Simulation summary

Task: estimate the HSEsol result for BeCdSe2 [I-42d].
Answer: calculated electronic band gap 2.7 eV

Task: estimate the GGA-PBEsol result for a substitutional thallium impurity at the gallium site in chalcopyrite CuGaSe₂ (substitution level 1/8).
Answer: substitution energy 1.2 eV

Task: estimate the GGA-PBEsol result for the (110) face of Co₄NiIn₅ [P4/mmm, #123] (4.4 Å thick).
Answer: density of states within about 0.2 eV of the Fermi energy 1.081 states/eV per atom, DOS spin polarization near E_F -44.50 % and largest atomic spin magnetic moment 1.627 μ_B

Task: estimate the PET-OMat-S (machine-learned potential) result for the (110) face of CoNiSi [Pnma, #62] (7.3 Å thick).
Answer: surface formation energy 2.3 J m⁻²

Q: What does HSE06+D3 give for ScBr₂I [C2/m, #12]?
A: The cell length a is 6.767 Å, the lattice parameter b is 12.26 Å, the unit-cell parameter c is 6.966 Å, the density is 3.958 g/cm^3, the average nearest-neighbor distance ⟨d_NN⟩ is 2.708 Å and the interaxial angle β in the conventional cell is 105.6 deg.

Q: What does r2SCAN+D3(BJ)-ATM give for Sr substituting for Ba in BaRhIrSn2 [I-4m2] (1 in 5)?
A: The substitution energy is 0.0 eV.

Task: estimate the N12 result for PdAu₄Al [Amm2, #38].
Answer: density of states within about 0.2 eV of the Fermi energy 0.343 states/eV per atom

Task: estimate the PET-OMat-S (machine-learned potential) result for a substitutional gold impurity at the zinc site in MgHg₂ZnS₄ [R3m, #160] (substitution level 1/4).
Answer: substitution energy 2.2 eV

Task: estimate the HSE06 hybrid DFT result for SrAg₂TeS [Cmcm, #63].
Answer: S–neighbour distance averaged over the 4 closest atoms 2.677 Å

Q: What does HSE12s give for the (100) surface of Ti3CN2 [P4/nmm] (7.5 Å film) (remark: doubtful: it includes the strain energy of another functional's geometry)?
A: The surface formation energy is 3.4 J m⁻².

Task: estimate the PBEsol+DMFT result for neutral antisite antimony on the rhodium sublattice in VRhSb [F4̄3m, #216] (24-atom supercell).
Answer: largest screened d-shell local moment in the paramagnetic phase 1.880 μ_B and largest instantaneous d-electron local moment 2.568 μ_B

Task: estimate the r2SCAN+rVV10 result for neutral antisite zirconium on the ruthenium sublattice (14-fold site) in ZrV₄Ru₅ [P4/mmm, #123] (40-atom supercell).
Answer: density of states within about 0.4 eV of the Fermi energy 0.967 states/eV per atom

Task: estimate the rMGGAC result for a substitutional mercury impurity at the aluminum site in W₆IrAl [Pm3̄, #200] (substitution level 1/4).
Answer: density of states within about 0.4 eV of the Fermi energy 0.721 states/eV per atom

Task: estimate the r2SCAN meta-GGA result for the (10-10) surface of Au2Cu [P-62m] (19.5 Å film).
Answer: vacuum work function 4.9 eV

Task: estimate the HSE06 hybrid DFT result for Cu2InS3 [Cm].
Answer: V/N 20 Å3/atom

Task: estimate the vdW-DF-cx result for SnZnS₂ [P6₃mc, #186].
Answer: enthalpy of formation -0.7 eV atom⁻¹

Task: estimate the GGA-PBEsol result for the (110) face of Pt₂Ni₃Al₅ [P4/mmm, #123] (8.3 Å thick).
Answer: vacuum work function 4.8 eV

Q: What does r2SCAN meta-GGA give for a substitutional indium impurity at the gallium site in Fe₅Ga [C2/m, #12] (substitution level 1/4)?
A: The density of states within about 0.4 eV of the Fermi energy is 0.555 states/eV per atom, the DOS spin polarization near E_F is -42.06 %, the net magnetic moment of the simulation cell (spin only) is 53.02 μ_B and the largest atomic spin magnetic moment is 2.860 μ_B.

Task: estimate the r2SCAN meta-GGA result for the (110) face of Ir₄Co [I4/m, #87] (12.6 Å thick) (remark: doubtful).
Answer: vacuum work function 5.1 eV

Task: estimate the HSE06 hybrid DFT result for neutral interstitial copper in NaSrCuF₆ [P312, #149] (27-atom supercell).
Answer: calculated HOMO-LUMO energy gap ΔE_HL 0.000 eV, net magnetic moment of the simulation cell (spin only) 5 μ_B and largest atomic spin magnetic moment 1.037 μ_B

Q: What does v2-sregTM give for a neutral Au vacancy in Ti3AuH3 [Pm-3n] (28-atom cell)?
A: The density of states within about 0.4 eV of the Fermi energy is 0.693 states/eV per atom.

Q: What does PBEsol+SOC give for CrIr₃ [P6₃/mmc, #194]?
A: The net magnetic moment μ is 0.2 Bohr magnetons per atom.

Q: What does r2SCAN meta-GGA give for a substitutional cadmium impurity at the gallium site in Ba₂Au₆ZnGa [R3̄m, #166] (substitution level 1/4)?
A: The cell length a is 6.958 Å, the unit-cell parameter c is 17.70 Å, the mean distance between the dopant and its 6 nearest neighbours is 2.648 Å and the ΔV/V (per-atom volumes) is 1.441 %.

Task: estimate the WC result for the (101̄0) face of AlGeO₃ [P3̄1m, #162] (12.6 Å thick).
Answer: VBM depth below vacuum 6.6 eV

Q: What does HSE06 hybrid DFT give for NaSe2 [I-42d]?
A: The calculated widest DOS gap near the Fermi level E_F is 2.133 eV and the calculated HOMO-LUMO energy gap ΔE_HL is 2.133 eV.

Q: What does HSE12s give for the (112̄0) face of La₆Co₂Pd [P3̄1m, #162] (7.0 Å thick)?
A: The vacuum work function is 2.7 eV.

Q: What does SOGGA give for the (10-10) surface of Ti6AuAs2 [P-62m] (18.2 Å film)?
A: The calculated electronic band gap is 0.0 eV.

Task: estimate the GGA-PBEsol result for CoAsS [Pmn2₁, #31].
Answer: cell length a 3.440 Å, lattice parameter b 4.529 Å and unit-cell parameter c 5.492 Å

Task: estimate the r2SCAN meta-GGA result for the (010) surface of PdAu2Sn4 [C2/m] (8.3 Å film).
Answer: average nearest-neighbor distance ⟨d_NN⟩ 2.693 Å, extent of the slab's atomic coordinates along the surface normal 6.276 Å and minimum interatomic distance 2.674 Å

Q: What does r2SCAN meta-GGA give for the neutral copper vacancy (next to 8 Al, 5 Cu and 1 Mn) in MnCu₃Al₄ [P4/mmm, #123] (32-atom supercell)?
A: The density of states within about 0.4 eV of the Fermi energy is 0.268 states/eV per atom, the DOS spin polarization near E_F is -11.67 %, the net magnetic moment of the simulation cell (spin only) is 11.71 μ_B and the largest atomic spin magnetic moment is 3.165 μ_B.

Q: What does mBEEF give for a substitutional bismuth impurity at the tantalum site in HfZrTaSe₆ [P3m1, #156] (substitution level 1/4) (remark: doubtful: it includes the strain energy of another functional's geometry)?
A: The substitution energy is 1.1 eV.

Q: What does r2SCAN+D4 give for the (010) face of MgZn₃SSe₃ [Cm, #8] (4.0 Å thick)?
A: The surface formation energy is 0.5 J m⁻².